{"formula": "Sc₄O₄(OH)₂Se", "sg": "R3̄m", "xc": "vdW-DF-cx", "ρ_calc [g/cm3]": 4.02, "E_hull (compound itself excluded from the hull) [meV/atom]": 60}
{"formula": "VOsIrZn", "sg": "F-43m", "xc": "DFT (r2SCAN)", "ρ_calc [g/cm3]": 15.35, "E_hull (compound itself excluded from the hull) [meV/atom]": 16, "cohesive energy of the solid [eV atom⁻¹]": 5.69, "density of states at the Fermi energy [per eV per atom]": 0.16}